Computed values

| Compound | System | Theory | Remark | Quadrupole coupling C_Q of ¹⁷O [MHz] | Field-gradient asymmetry η |
|---|---|---|---|---|---|
| InGaZnO4 quenched into the amorphous state at 3 K ps⁻¹ | O atom (of a hydroxyl; neighbours Zn at 2.02 Å (which has 4 O), In at 2.17 Å (5 O), In at 2.32 Å (5 O); H at 0.990 Å; 0.99 Å from the defect) at interstitial H (charge -1; as a hydroxyl; nearest metals In at 2.5 Å, Zn at 2.6 Å, In at 2.6 Å, Ga at 2.8 Å and Zn at 2.8 Å) | HSE06 on r2SCAN geometries | such values missed their lab check; a learned potential made the glass; it may ionize in a larger cell; metals trap two of the electrons, and in HSE06 such forms are almost never as stable as charge +1 | -4.67 | 0.30 |